Simulation summary

[r2SCAN molecular dynamics] β-Si₃N₄(0001) with F and NH coverages of 6.0 and 6.0 nm⁻², recoil ejection of SiF from the surface, kick 50° from the outward normal at a random open azimuth to the group SiF as a whole, which has 3 Si-N bonds to the surface and whose Si lies 1.28 Å below the highest atom, 1.50 nm² cell at 0 K, one trajectory after a recoil of 27.73 eV: outward normal displacement Δz of SiF at 7.63 fs = 0.50 angstrom, outward normal displacement Δz of SiF at 16.32 fs = 1.01 angstrom, outward normal displacement Δz of SiF at 26.3 fs = 1.51 angstrom, outward normal displacement Δz of SiF at 38.73 fs = 2.02 angstrom, outward normal displacement Δz of SiF at 53.32 fs = 2.52 angstrom, outward normal displacement Δz of SiF at 70.2 fs = 3.01 angstrom